Simulation summary

HfCl4 adsorbed on a full inhibitor layer of dichlorodimethylsilane (bound by SiMe2Cl2 + H* → SiC2H6Cl* + HCl; 2.8 per nm²) on a-SiO2 with a surface OH coverage of 4.1 per nm² (cell footprint 1.45 nm², gas pressure set to 10 Pa) was studied in transition-state theory on r2SCAN+rVV10 (remark: not checked against measurements; one patch of a glass that a learned potential made; the slab has a lower form; with estimated vibrations), where its log10 of the equilibrium fractional coverage by the intact molecule, ignoring reactions (250 °C) equals -9.0.